We ran r2SCAN+rVV10 on the (110) surface of BeFeF4 in Cmcm and found that its surface energy per unit area is 0.72 J/m2.
We ran r2SCAN+rVV10 on the (001) surface of PF3 in Pnma and found that its surface energy per unit area is 0.07 J/m2.
We ran r2SCAN meta-GGA on cubic Co7Ge(331) in #225 and found that its surface energy per unit area is 2.29 J/m2.
When tetragonal CaPb5(113) in #123 is calculated with r2SCAN meta-GGA, the surface energy per unit area is 0.39 J/m2.
When tetragonal Ta2ZnAl5(101) in #123 is calculated with r2SCAN meta-GGA, the surface energy per unit area is 2.07 J/m2.
When triclinic Ga3OBr5(1-20) in #2 is calculated with r2SCAN+rVV10, the surface energy per unit area is 0.16 J/m2.
We ran r2SCAN meta-GGA on tetragonal ScHf4C5(310) in #87 and found that its surface energy per unit area is 1.81 J/m2.
When pyrochlore lutetium dititanate(211) is calculated with r2SCAN meta-GGA, the surface energy per unit area is 1.71 J/m2.
When tetragonal Y2ReO5(301) in #87 is calculated with r2SCAN meta-GGA, the surface energy per unit area is 1.13 J/m2.
We ran r2SCAN meta-GGA on cubic W3Ge(321) in #223 and found that its surface energy per unit area is 2.53 J/m2.
We ran r2SCAN meta-GGA on orthorhombic MnGeO4(110) in #65 and found that its surface energy per unit area is 1.30 J/m2.
We ran r2SCAN meta-GGA on tetragonal Zn2GaPN4(103) in #82 (remark: may be polar) and found that its surface energy per unit area is 2.41 J/m2.
We ran r2SCAN meta-GGA on the (01-12) surface of YThO2N in P3m1 (remark: may be polar) and found that its surface energy per unit area is 1.46 J/m2.
When rhombohedral HfMnNi4Ga2(0001) in #166 is calculated with r2SCAN meta-GGA (remark: perhaps lowered by a distortion), the surface energy per unit area is 1.77 J/m2.
We ran r2SCAN+rVV10 on monoclinic Hg2Cd2GeS6(100) in #9 and found that its surface energy per unit area is 0.45 J/m2.
When rhombohedral In2Al3BiSb4(11-20) in #160 is calculated with r2SCAN+rVV10, the surface energy per unit area is 0.58 J/m2.
When hexagonal BaY3(O2)F9(10-12) in #187 is calculated with r2SCAN+rVV10 (remark: perhaps lowered by a distortion), the surface energy per unit area is 0.66 J/m2.
When monoclinic Tb4Ga2O9(010) in #14 is calculated with r2SCAN meta-GGA, the surface energy per unit area is 1.50 J/m2.
When orthorhombic BaAg8(100) in #63 is calculated with DFT (PBEsol), the surface energy per unit area is 0.84 J/m2.
When the (100) surface of Sn4WO11 in P-1 is calculated with r2SCAN meta-GGA, the surface energy per unit area is 0.84 J/m2.
When the (110) surface of CSe2 in Cmce is calculated with r2SCAN+rVV10, the surface energy per unit area is 0.13 J/m2.
We ran r2SCAN meta-GGA on orthorhombic ZrCu6Ga6(031) in #71 and found that its surface energy per unit area is 1.47 J/m2.
We ran r2SCAN meta-GGA on trigonal YHfONS(01-12) in #156 (remark: may be polar) and found that its surface energy per unit area is 1.28 J/m2.
When tetragonal NdCuSb2(101) in #129 is calculated with r2SCAN meta-GGA, the surface energy per unit area is 0.78 J/m2.